First-principles data

[transition-state theory on rev-vdW-DF2//r²SCAN+rVV10] 4H-SiC(0001), with one H on each top Si atom, etch step (*C)3Si• + CH3Cl(g) → (*C)3SiCl + CH3(g) (the dangling bond taking Cl from CH3Cl), 0.98 nm² cell (remark: r2SCAN+rVV10 missed its lab check on barriers; on the hexagonally stacked one of this polytype's two terraces; semilocal DFT tends to lower or remove radicals' barriers): common logarithm of the rate in s⁻¹ per empty site for crossing the barrier from the gas at 1 Torr and 250 °C = 4.4, common logarithm of the rate in s⁻¹ per empty site for crossing the barrier from the gas at 1 Torr and 600 °C = 4.2
[ωB97M-V/SMD//B3LYP-D4] second transition state in the aqueous oxidation of the Si-Si bond of SiF3-Si(GeH3)3 (a cluster model of SiGe) by H2O2, 3 further explicit waters, etchant at 1 mol/L, multistep oxidation; at this point: 2 Si-O bonds form, Si-Si breaks, O-O breaks and H transfer: Wiberg bond order between the central Si and the leaving Si = 0.63, IAO partial charge of the central Si = 1.77 e, charge of the departing Si atom in the intrinsic atomic orbital basis = -0.06 e, Si-O Wiberg bond order (forming bond) = 0.05
[HSE06 on r²SCAN geometries] amorphous In-Ga-Zn-O (In:Ga:Zn = 1:3:2), O atom (bonded to 1 In, 1 Ga and 2 Zn; 3.69 Å from the defect) at an O vacancy (charge 0; the missing O was bonded to 3 Ga; nearest metals Ga at 1.6 Å, Ga at 2.5 Å, Zn at 2.6 Å, Ga at 2.6 Å and Ga at 3.3 Å) (remark: such values missed their lab check; a learned potential made the glass): ¹⁷O quadrupolar coupling constant C_Q = 3.83 MHz
[r²SCAN ΔSCF on r²SCAN+rVV10 geometries] bare β-Si3N4(10-10), C atom (in CH3In; bonded to 3 H and In) of reacted InMe3 (split into CH3In (on N) and 2 × CH3 (on Si)), coverage 0.76 per nm² (remark: not checked against measurements; other products may be lower): C 1s binding energy shift with respect to C bound to 3 H and one In in gaseous trimethylindium = 1.46 eV, initial-state component of the C 1s core-level shift (CLS) with respect to C bonded to 3 H and In in the free InMe3 molecule = 2.57 eV, relaxation contribution to the C 1s BE shift relative to C bonded to 3 H and In in the free InMe3 molecule = -1.11 eV
[RPBE//rev-vdW-DF2] H2/Rh(211) with 2.2 acac nm⁻² preadsorbed, 1.78 nm² cell, acac: acetylacetonate (remark: the same calculation in rev-vdW-DF2 missed its lab check on clean surfaces; it may split as it lands): chemisorption or physisorption energy (negative if bound) = -0.07 eV
[r²SCAN on HSE06 geometries] alpha-Al2O3 (space group R-3c), Mo on Al's site, charge 0, spin 3/2, about C3 symmetry, nucleus: Al with 6 O at 1.84 to 1.97 Å, 2.84 Å from the atom with the most spin, mean of 3 alike (remark: the isotropic part lacks core polarization): ²⁷Al Fermi contact coupling A_iso = 3.11 MHz, ²⁷Al dipolar hyperfine coupling b (A_∥ = a_iso + 2b) = 0.69 MHz
[rev-vdW-DF2] subsurface interstitial F under the Si-terminated PtSi(011) surface, axes b < a < c, the most weakly bound atom of an adsorbed layer of 5.1 F atoms/nm² (4 per cell), with the others left on the surface, most stable site 2.37 to 4.73 Å deep: vertical offset of F above the highest atoms of the clean substrate = -5.68 Å, distance between F and the closest Si atom = 1.64 Å, distance between F and its nearest F neighbour in the adsorbed layer = 7.75 Å, F Bader charge = -0.90 e
[rev-vdW-DF2] adatom of H on free-standing monolayer ZrNCl (β) (remark: depends on the cell's size; a carrier spreads over the cell; the same atoms are lower as another defect; not checked against measurements): E_f(q = 0), H2 gas reference = 2.06 eV
[DD-RSH-CAM] α-niobium dioxide (space group I41/a, tetragonal), H_{O} defect, on the 16f site with 3 Nb neighbours at a mean 2.04 Å (remark: a lower state may be missing; may be too shallow; a charge may not be stable; this method missed its lab check): acceptor level (0/-) below E_c = 0.19 eV
[detailed balance with unit sticking on optB88-vdW//rev-vdW-DF2] Al(Me-amd)I2 adsorbed on Al/Ir-terminated IrAl(110), Me-amd: N,N'-dimethylacetamidinate (remark: the same calculation in rev-vdW-DF2 missed its lab check on binding energies; an adsorbate has partly split; some starts fell apart, so it may be short-lived): log10(k_des/s⁻¹) at 300 °C = -1.2, log10(k_des/s⁻¹) at 400 °C = 2.1
[RPBE on r²SCAN geometries] diniobium nitride (Nb2N) (space group P-31m, trigonal), zirconium diffusion via vacancies, on Nb's site, paired with a vacancy of Nb (remark: not checked against measurements; activation energies built on it missed their lab check): activation energy for migration within the (001) plane = 2.99 eV, upper limit on the migration energy for diffusion in all three dimensions = 3.56 eV, E_saddle,max (solute hops) − E_min (solute–vacancy pair) = 2.65 eV
[rev-vdW-DF2] CoCl2 adsorbate on the CoAl(110) slab with mixed Al–Co termination and a pre-existing adlayer of 6.6 CH3 units per nm², 0.91 nm² cell (remark: this method missed its lab check on clean surfaces; the layer rearranges into a higher form than its reference, and a lower one may exist; it may split as it lands): change in adsorption energy relative to the clean surface (positive = weaker binding) = 0.93 eV